First-principles data

At the rev-vdW-DF2 level, the reaction Ru(cod)(CO)3(g) + 19/2 O2(g) → Ru(s) + 11 CO2(g) + 6 H2(g) (cod: 1,5-cyclooctadiene) (remark: this method missed its lab check, putting depositions too far uphill) shows an electronic reaction energy ΔE<sub>r</sub> of -38.14 eV, a Gibbs reaction energy at 200 °C, all gases at 1 bar each of -42.58 eV, a Gibbs reaction energy at 300 °C, all gases at 1 bar each of -43.32 eV and a Gibbs reaction energy at 400 °C, all gases at 1 bar each of -44.08 eV.
According to r2SCAN+rVV10//rev-vdW-DF2, the reaction MoH2Cp2(g) + 2 NH3(g) → Mo(s) + 4 C2H4(g) + 2 HCN(g) (remark: this method missed its lab check, putting depositions too far uphill) has an electronic reaction energy ΔE<sub>r</sub> of 4.46 eV, a Gibbs reaction energy at 200 °C, all gases at 1 bar each of 1.65 eV, a Gibbs reaction energy at 300 °C, all gases at 1 bar each of 1.11 eV and a Gibbs reaction energy at 400 °C, all gases at 1 bar each of 0.57 eV.
According to r2SCAN+rVV10//rev-vdW-DF2, the reaction Ir(cod)Cp(g) + 13 (CH3)2NNH2(g) → Ir(s) + 13 CH3NCH2(g) + 13 HCN(g) + 43/2 H2(g) (cod: 1,5-cyclooctadiene) (remark: this method missed its lab check, putting depositions too far uphill) has an electronic reaction energy ΔE<sub>r</sub> of 27.17 eV, a Gibbs reaction energy at 200 °C, all gases at 1 bar each of -2.69 eV, a Gibbs reaction energy at 300 °C, all gases at 1 bar each of -7.60 eV and a Gibbs reaction energy at 400 °C, all gases at 1 bar each of -12.58 eV.
According to optB88-vdW//rev-vdW-DF2, the reaction Rh(EtCp)(cod)(g) + 81/2 O3(g) → Rh(s) + 15 CO2(g) + 81/2 O2(g) + 21/2 H2O(g) (cod: 1,5-cyclooctadiene) (remark: this method missed its lab check, putting depositions too far uphill) has an electronic reaction energy ΔE<sub>r</sub> of -138.73 eV, a Gibbs reaction energy at 200 °C, all gases at 1 bar each of -155.30 eV, a Gibbs reaction energy at 300 °C, all gases at 1 bar each of -158.90 eV and a Gibbs reaction energy at 400 °C, all gases at 1 bar each of -162.40 eV.
According to RPBE//rev-vdW-DF2, the reaction Ti(CH3CH(CH3)O)4(g) + 5 Al(CH3)3(g) → TiAl(s) + 4 Al(CH3CH(CH3)O)(CH3)2(g) + 7/3 CH3CCH(g) + 35/6 H2(g) (remark: this method missed its lab check, putting depositions too far uphill) has an electronic reaction energy ΔE<sub>r</sub> of 6.67 eV, a Gibbs reaction energy at 200 °C, all gases at 1 bar each of 2.39 eV, a Gibbs reaction energy at 300 °C, all gases at 1 bar each of 1.69 eV and a Gibbs reaction energy at 400 °C, all gases at 1 bar each of 0.98 eV.